First-principles data

We ran r²SCAN+rVV10 on an 8-layer stack of H-MoTe2 in AbA BcB CaC AbA BcB CaC AbA BcB stacking (sites lettered from the bottom, anions in capitals) (remark: not checked against measurements) and found that its calculated Eg is 0.80 eV.
When formation of cyclo[CHCHCHCHCHCHCHCH]* and O* from cyclo[CH(O)CHCHCHCHCHCHCH]* on the Cu(111) facet is calculated with rev-vdW-DF2 (remark: this method missed its lab check), the activation barrier relative to the adsorbed reactant is 0.33 eV.
When c-CH2CH2CH2CH2CH2CH2CH2CH2/Ir(111) is calculated with r²SCAN+rVV10//rev-vdW-DF2 (remark: the same calculation in rev-vdW-DF2 missed its lab check), the ΔE_ads (negative for stable adsorption) is -1.07 eV and the energy of formation from CH4(g) and H2(g) is 5.12 eV.
When the gas-phase reaction La(OMe)3 → LaH(OMe)2 + HCHO is calculated with transition-state theory on CCSD(T)//PBE0-D3(BJ) (remark: not checked against measurements; the saddle lies below the separated products; a lower saddle may have been missed), the common logarithm of the unimolecular rate coefficient in the high-pressure limit (s⁻¹), 200 °C is -11.0, the common logarithm of the unimolecular rate coefficient in the high-pressure limit (s⁻¹), 300 °C is -5.8 and the common logarithm of the unimolecular rate coefficient in the high-pressure limit (s⁻¹), 400 °C is -2.2.
When an O atom (bonded to 1 In and 3 Zn; 3.58 Å from the defect) at an O vacancy (charge +2; the missing O was bonded to 1 In and 3 Zn; nearest metals In at 1.6 Å, Zn at 2.5 Å, Zn at 2.5 Å, Zn at 2.7 Å and Ga at 3.0 Å) in amorphous InGaZnO_x (In/Ga/Zn molar ratio 1/1/4) is calculated with r²SCAN (remark: not checked against measurements; a learned potential made the glass; without the cell's charged background, about 0.2 eV higher per unit of positive charge; with the core hole its sign may differ), the initial-state O 1s binding energy relative to the average for oxygen in the defect-free film is 0.09 eV and the defect-induced initial-state shift in the O 1s binding energy of the same atom is -0.07 eV.
We ran rev-vdW-DF2 on the reaction Rh(CH2CHCH2)(CO)2* + O* → Rh(CH2CHCH)(CO)2* + OH* on the Rh(111) surface (remark: this method missed its lab check) and found that its barrier height from the separately adsorbed reactants is 1.43 eV.
When a Ga atom (bonded to 4 O; 3.23 Å from the defect) at interstitial H (charge -1; as H on metal; nearest metals Ga at 1.6 Å, Ga at 2.2 Å, Ga at 3.2 Å, Ga at 3.3 Å and In at 3.4 Å) in amorphous InGaZnO_x (In/Ga/Zn molar ratio 1/4/1) is calculated with LAK on r²SCAN geometries (remark: such values missed their lab check; a learned potential made the glass; usually not the lowest form at this charge; includes a lasting rearrangement of the glass), the nuclear quadrupole coupling constant C_Q of ⁷¹Ga is 19.2 MHz.
When V_O near the a-ZrO2/a-SiO2 interface (5.6 Å into the amorphous ZrO2 from interface 1, total charge +1, reaction: H in the O vacancy → the vacancy + H on a nearby anion) is calculated with HSE06 + transition-state theory with a kT/h prefactor (remark: one path at one site in one model; not checked against measurements), the order of magnitude, log10(k/s⁻¹), of the forward rate with zero-point vibrational energy correction at 125 °C is -20.1 and the order of magnitude, log10(k/s⁻¹), of the forward rate with zero-point vibrational energy correction at 400 °C is -6.4.
We ran r²SCAN+rVV10//rev-vdW-DF2 on Al(C2H5)2Cp adsorbed on Al/Ir-terminated IrAl(110) (remark: the same calculation in rev-vdW-DF2 missed its lab check) and found that its formation energy (against Al(C2H5)2Cp(g)) is -3.89 eV and its formation energy (reference species: Al(s), CH4(g), H2(g)) is 5.78 eV.
When an O atom (bonded to 3 Ga at 1.86 to 1.89 Å) in In-Ga-O in the amorphous phase (In:Ga at. ratio 1:5) (defect-free, melt-quenched sample 1) is calculated with r²SCAN (remark: such values missed their lab check; a learned potential made the glass), the ¹⁷O quadrupole coupling C_Q (eQV_zz/h) is 4.98 MHz and the electric field gradient asymmetry parameter is 0.72.
When an isolated neutral Kr–Nb atom pair (lowest-energy electronic solution found) is calculated with scalar-relativistic r²SCAN, the energy of the highest occupied orbital at an internuclear distance of 0.7 Å is -3.95 eV, the energy of the highest occupied orbital at an internuclear distance of 0.8 Å is -4.11 eV, the energy of the highest occupied orbital at an internuclear distance of 0.9 Å is -4.25 eV, the energy of the highest occupied orbital at an internuclear distance of 1 Å is -4.12 eV, the energy of the highest occupied orbital at an internuclear distance of 1.1 Å is -3.95 eV and the energy of the highest occupied orbital at an internuclear distance of 1.2 Å is -4.02 eV.
We ran optB88-vdW//rev-vdW-DF2 on CH3C(ads) on CoSi2(110), mixed Co–Si termination (lateral cell area: 1.21 nm²) (remark: not checked against measurements) and found that its adlayer formation energy per adsorbate at 0.8/nm², with gaseous CH4 and H2 as reference states is 1.63 eV, its adlayer formation energy per adsorbate at 3.3/nm², with gaseous CH4 and H2 as reference states is 1.79 eV, its adlayer formation energy per adsorbate at 4.9/nm², with gaseous CH4 and H2 as reference states is 1.85 eV and its adlayer formation energy per adsorbate at 6.6/nm², with gaseous CH4 and H2 as reference states is 1.88 eV.
We ran optB88-vdW//rev-vdW-DF2 on the reaction HI* + Cl* → HCl* + I* on Ru(0001) precovered with 7.9 Cl per nm² (1.02 nm² cell) (remark: not checked against measurements; an adsorbed state may be short-lived) and found that its ΔrE for separately adsorbed species is -0.43 eV.
When electron-impact dissociative attachment of ZrH2 gas forming ZrH and H⁻ is calculated with PBE0-D3(BJ)//ωB97X-D3(BJ) (remark: not checked against measurements; a ground state's spin is unsure), the thermodynamic threshold (T = 0 K) is 2.28 eV.
When the Mg vacancy (VMg) in rock-salt magnesia (S = 1 center, net charge 0, near-D4h geometry) is calculated with DD-PBE0 on HSE06 geometries (remark: HSE06, which gave the structure, may spread the hole too far), the net unpaired spin on all magnesium atoms combined is -0.03 electrons and the net unpaired spin on all oxygen atoms combined is 2.02 electrons.
When polar Pca2₁ Hf0.5Zr0.5O2 containing Bi on 18.8% of cation sites together with compensating O-site vacancies on 4.69% of O sites (zero stress, single Hf13Zr13Bi6O61 SQS, single domain, axis 1 ∥ long axis, axis 3 ∥ P (fluorite reference)) is calculated with r²SCAN+rVV10 (remark: not checked against measurements), the elastic stiffness coefficient c11 (Voigt notation) is 317 GPa, the elastic stiffness coefficient c22 (Voigt notation) is 302 GPa, the elastic stiffness coefficient c33 (Voigt notation) is 322 GPa, the elastic stiffness coefficient c23 (Voigt notation) is 127 GPa, the elastic stiffness coefficient c13 (Voigt notation) is 104 GPa and the elastic stiffness coefficient c12 (Voigt notation) is 141 GPa.